Crystal & Symmetry & Functional & Result \\
\hline
Sc-Pd-Zn compound ScPd$_4$Zn$_3$ & No. 166 & DFT (r2SCAN) & unscreened Drude plasma frequency ħω_p 5.80 eV; lowest principal unscreened plasma frequency 5.07 eV; lowest-energy plasmon 11.37 eV; plasmonic quality factor −ε$_1$/ε$_2$ at 633 nm 0.17; fraction of incident sunlight absorbed by an opaque specimen 38 %; luminous transmittance of a 10 nm thick film 31 % \\
Ca3Ga2Si2 & Immm & DFT (r2SCAN) & unscreened Drude plasma frequency ħω_p 2.74 eV; lowest principal unscreened plasma frequency 1.27 eV; lowest-energy plasmon 0.77 eV; interband absorption edge 0.65 eV; width of the transparency window above the plasmon 0.00 eV; fraction of incident sunlight absorbed by an opaque specimen 58 % \\
In-Ga compound In$_7$Ga$_2$ & No. 162 & DFT (r2SCAN) & unscreened Drude plasma frequency ħω_p 8.69 eV; lowest principal unscreened plasma frequency 8.63 eV; lowest-energy plasmon 11.39 eV; plasmonic quality factor −ε$_1$/ε$_2$ at 633 nm 0.73; fraction of incident sunlight absorbed by an opaque specimen 15 %; luminous transmittance of a 10 nm thick film 11 % \\
YNi4ZnSn2 & R-3m & DFT (r2SCAN) & unscreened Drude plasma frequency ħω_p 4.92 eV; lowest principal unscreened plasma frequency 3.73 eV; lowest-energy plasmon 13.63 eV; plasmonic quality factor −ε$_1$/ε$_2$ at 633 nm 0.47; fraction of incident sunlight absorbed by an opaque specimen 38 %; luminous transmittance of a 10 nm thick film 37 % \\
thulium nickel germanide (TmNiGe$_3$) & No. 65 & DFT (r2SCAN) & unscreened Drude plasma frequency ħω_p 4.28 eV; lowest principal unscreened plasma frequency 2.56 eV; lowest-energy plasmon 16.79 eV; fraction of incident sunlight absorbed by an opaque specimen 44 %; luminous transmittance of a 10 nm thick film 21 %; width of the photon-energy range with hyperbolic dispersion 0.00 eV \\
ScHf$_2$Ni$_4$Ge$_2$Si$_2$ & No. 71 & DFT (r2SCAN) & unscreened Drude plasma frequency ħω_p 2.47 eV; lowest principal unscreened plasma frequency 1.72 eV; lowest-energy plasmon 18.09 eV; fraction of incident sunlight absorbed by an opaque specimen 50 %; luminous transmittance of a 10 nm thick film 23 %; width of the photon-energy range with hyperbolic dispersion 0.00 eV \\
Ca2LaCu6 & P6/mmm & DFT (r2SCAN) & unscreened Drude plasma frequency ħω_p 4.70 eV; lowest principal unscreened plasma frequency 4.03 eV; lowest-energy plasmon 9.03 eV; plasmonic quality factor −ε$_1$/ε$_2$ at 633 nm 0.98; fraction of incident sunlight absorbed by an opaque specimen 34 %; luminous transmittance of a 10 nm thick film 40 % \\
Ti2MnPt & Fm-3m & DFT (r2SCAN) & unscreened Drude plasma frequency ħω_p 5.03 eV; lowest-energy plasmon 12.78 eV; plasmonic quality factor −ε$_1$/ε$_2$ at 633 nm 0.32; fraction of incident sunlight absorbed by an opaque specimen 37 %; luminous transmittance of a 10 nm thick film 28 %; average interband dielectric loss factor ε″ over the 800–2500 nm band 43 \\
Sr-Ag-Zn-Ga compound SrAg$_2$ZnGa & No. 44 & DFT (r2SCAN) & unscreened Drude plasma frequency ħω_p 5.45 eV; lowest principal unscreened plasma frequency 4.36 eV; lowest-energy plasmon 10.07 eV; plasmonic quality factor −ε$_1$/ε$_2$ at 633 nm 0.92; fraction of incident sunlight absorbed by an opaque specimen 27 %; luminous transmittance of a 10 nm thick film 30 % \\
zirconium niobium nickel phosphide (ZrNbNiP) & No. 11 & DFT (r2SCAN) & unscreened Drude plasma frequency ħω_p 3.09 eV; lowest principal unscreened plasma frequency 2.18 eV; lowest-energy plasmon 19.16 eV; fraction of incident sunlight absorbed by an opaque specimen 47 %; luminous transmittance of a 10 nm thick film 23 %; width of the photon-energy range with hyperbolic dispersion 0.00 eV \\
Zr2TiPd3 & Cmmm & DFT (r2SCAN) & unscreened Drude plasma frequency ħω_p 3.91 eV; lowest principal unscreened plasma frequency 3.07 eV; lowest-energy plasmon 11.69 eV; plasmonic quality factor −ε$_1$/ε$_2$ at 633 nm 0.40; fraction of incident sunlight absorbed by an opaque specimen 40 %; luminous transmittance of a 10 nm thick film 35 % \\
vanadium tin carbide (V$_2$SnC) & No. 166 & DFT (r2SCAN) & unscreened Drude plasma frequency ħω_p 3.98 eV; lowest principal unscreened plasma frequency 2.07 eV; lowest-energy plasmon 16.96 eV; fraction of incident sunlight absorbed by an opaque specimen 42 %; luminous transmittance of a 10 nm thick film 26 %; width of the photon-energy range with hyperbolic dispersion 0.00 eV \\
La-Rh-Sn-Bi compound La$_2$Rh$_4$Sn$_3$Bi & No. 115 & DFT (r2SCAN) & unscreened Drude plasma frequency ħω_p 3.61 eV; lowest principal unscreened plasma frequency 2.09 eV; lowest-energy plasmon 13.75 eV; plasmonic quality factor −ε$_1$/ε$_2$ at 633 nm 0.02; fraction of incident sunlight absorbed by an opaque specimen 44 %; luminous transmittance of a 10 nm thick film 34 % \\
Y4Rh7As6 & Im-3m & DFT (r2SCAN) & unscreened Drude plasma frequency ħω_p 2.80 eV; lowest-energy plasmon 17.12 eV; fraction of incident sunlight absorbed by an opaque specimen 47 %; luminous transmittance of a 10 nm thick film 24 %; average interband dielectric loss factor ε″ over the 800–2500 nm band 32 \\
ScNi2Al5 & I4/mmm & DFT (r2SCAN) & unscreened Drude plasma frequency ħω_p 5.22 eV; lowest principal unscreened plasma frequency 4.02 eV; lowest-energy plasmon 16.63 eV; fraction of incident sunlight absorbed by an opaque specimen 41 %; luminous transmittance of a 10 nm thick film 25 %; width of the photon-energy range with hyperbolic dispersion 0.00 eV \\
Rh-Au-Ga compound Rh$_2$AuGa$_2$ & No. 127 & DFT (r2SCAN) & unscreened Drude plasma frequency ħω_p 4.93 eV; lowest principal unscreened plasma frequency 4.77 eV; lowest-energy plasmon 13.74 eV; plasmonic quality factor −ε$_1$/ε$_2$ at 633 nm 0.54; fraction of incident sunlight absorbed by an opaque specimen 40 %; luminous transmittance of a 10 nm thick film 40 % \\